First-principles data

## ScZrSi [P4/nmm]
r2SCAN+rVV10 results
average volume per atom: 20.3 A^3/atom

## Ta3Al2C [P4132], substitutional indium impurity at the aluminum site, site fraction 1/8
DFT-r2SCAN results
lattice parameter along the a axis: 7.086 Å
average nearest-neighbor distance at the 12-coordinate dopant site: 2.917 Å
change in cell volume per atom: 1.177 %

## ZrNi5Al4 [P4/mmm]
DFT-PBEsol results
average volume per atom: 12.5 A^3/atom

## WSSe [Pnma], two-dimensional structure, 2 monolayers
DFT-r2SCAN results
hole conductivity effective mass (directional harmonic mean): 1.072 m₀

## MoAl4 [Cm], substitutional germanium impurity at the aluminum site (site 1 of 7), site fraction 1/24
DFT-r2SCAN results
lattice parameter along the a axis: 5.230 Å
cell length b: 17.66 Å
cell parameter along the c axis: 5.208 Å
average nearest-neighbor distance at the 13-coordinate dopant site: 2.908 Å
change in cell volume per atom: -0.190 %

## Zr2PtGa2(100) surface [P4/mbm], slab thickness = 6.5 Å
DFT-PBEsol results
surface formation energy: 2.07 J/m^2

## ordered Cd0.5Hg0.5Te(11-20) surface [P3m1], slab thickness = 4.6 Å
PET-OMat-S (machine-learned potential) results
surface formation energy: 0.10 J/m^2

## SrGe2I6, neutral Ge-on-I antisite (next to 1 Ge and 2 Sr) in a sheet, 27-atom cell
GAM results
E_vac − E_VBM: 5.09 eV

## Ga3PAs2, (010)-oriented film, t_film ≈ 10 Å, surface ∥ parent {10-10}_hex, Sb replacing the outermost As
TASK results
electron affinity: 3.31 eV

## ScAgZn2(110) surface [F-43m], slab thickness = 6.8 Å
PET-OMat-S (machine-learned potential) results
surface formation energy: 1.04 J/m^2

## YScSe2 [Cm]
DFT-HSE06 results
DOS within ~0.4 eV of E_F: 0.288 states/eV per atom

## ZnTe (zinc telluride) [R-3m], two-dimensional structure, 3 monolayers
PBEsol+D3(BJ) results
CBM effective mass: 0.09 m₀

## Ca2Au4Zn3Sn [P-4m2]
r2SCAN+SOC results
DOS within ~0.4 eV of E_F: 0.365 states/eV per atom

## NaScAsPO7 [P1]
DFT-r2SCAN results
enthalpy of formation: -2.52 eV atom⁻¹

## Pd4Al(001) surface [P213], slab thickness = 13.2 Å
DFT-PBEsol results
electron work function: 4.76 eV

## NaBH3 [P-1]
r2SCAN+D3(BJ)-ATM results
calculated widest DOS gap near the Fermi level E_F: 5.285 eV
calculated energy gap between occupied and unoccupied states: 5.285 eV

## La2Au4AgGa3 [C222], substitutional lithium impurity at the gold site (site 2 of 3), site fraction 1/12
DFT-HSE06 results
substitution energy: 0.37 eV

## WRuNi2 [I-4m2], substitutional gold impurity at the ruthenium site, site fraction 1/8
DFT-r2SCAN results
lattice parameter along the a axis: 3.696 Å
cell parameter along the c axis: 7.404 Å
average nearest-neighbor distance at the 12-coordinate dopant site: 2.650 Å
change in cell volume per atom: 0.710 %

## Ti4Mo2Si5 [C2/c], substitutional germanium impurity at the silicon site (next to 4 Mo, 3 Si and 3 Ti), site fraction 1/20
TM results
DOS within ~0.4 eV of E_F: 0.498 states/eV per atom

## Y4Ni3PdAs4 [Pmm2]
DFT-r2SCAN results
remark: doubtful: the cell and its end members may not have kept one structure
mixing energy relative to YPdAs and YNiAs in the Pnma structure: 15.30 meV per atom

## ordered MgSe0.25Te0.75 [R3m], substitutional arsenic impurity at the selenium site, site fraction 1/4
DFT-r2SCAN results
lattice parameter along the a axis: 4.496 Å
cell parameter along the c axis: 43.65 Å
average nearest-neighbor distance at the 4-coordinate dopant site: 2.677 Å
change in cell volume per atom: 0.334 %

## ScTaS4 [P2/m], two-dimensional structure, 2 monolayers
sX-LDA results
remark: doubtful: this k-mesh is coarse for a metal
E_vac − E_VBM: 6.64 eV

## ordered YSb2O4Br0.5Cl0.5 [I4/mmm]
DFT-PBEsol results
bulk modulus: 83 GPa

## ordered TiNb0.5Ta0.5Co2Si2 [Pmm2]
DFT-PBEsol results
volumetric mass density: 7.670 g/cm^3
⟨d_NN⟩: 2.495 Å
lattice parameter along the a axis: 3.398 Å
cell length b: 3.745 Å
cell parameter along the c axis: 12.21 Å
mean interatomic distance between titanium and its 12 nearest neighbouring atoms: 2.607 Å

## K2Ag2TiS4 [C222], neutral Ag-on-Ti antisite, 36-atom cell, from the pure elements
DFT-PBEsol results
E_f: 6.54 eV

## HfMnPd6 [P4/mmm]
DFT-PBEsol results
DOS within ~0.4 eV of E_F: 0.704 states/eV per atom
spin polarization ratio near the Fermi energy: 15.12 %
maximum site-projected spin moment: 3.936 μB

## TiWP2(10-10) surface [P-3m1], slab thickness = 11.0 Å
DFT-PBEsol results
surface formation energy: 1.87 J/m^2

## C14 ZrV2, substitutional titanium impurity at the vanadium site (site 2 of 2), site fraction 1/24
SOGGA results
remark: doubtful: it includes the strain energy of another functional's geometry
substitution energy: 0.36 eV

## MnRu5Al4 [P4/mmm], neutral Ru vacancy (site 2 of 3), 40-atom cell
DFT-r2SCAN results
remark: doubtful
DOS within ~0.4 eV of E_F: 0.694 states/eV per atom
spin polarization ratio near the Fermi energy: 23.85 %
net magnetic moment of the simulation cell (spin only): 9.693 μB
maximum site-projected spin moment: 3.413 μB

## Hf3Sn2S3Se7 [P3m1]
DSH results
calculated widest DOS gap near the Fermi level E_F: 1.449 eV
calculated energy gap between occupied and unoccupied states: 1.449 eV

## Zr2TaGe2 [P4/mbm], (100) surface, 10.4 Å film
DFT-r2SCAN results
surface formation energy: 2.46 J/m^2

## AuCu2 [I4/mmm], substitutional silver impurity at the gold site, 20% Ag substitution
DFT-r2SCAN results
DOS within ~0.4 eV of E_F: 0.274 states/eV per atom